| compound | space group | functional | result |
|---|---|---|---|
| In$_{5}$NaBr$_{6}$ | C2/m | r2SCAN+rVV10 shifted to the HSE06 gap | long-wavelength index of refraction 2.54; electronic contribution to the dielectric constant 6.43; optical constant n at 589 nm 3.04; static electronic birefringence 0.327; 589 nm birefringence 0.712; threshold energy for direct absorption of 1 per micrometer 1.76 eV |
| Zr$_{5}$CaN$_{6}$ | C2/m | HSE06 | calculated band gap 0.00 eV |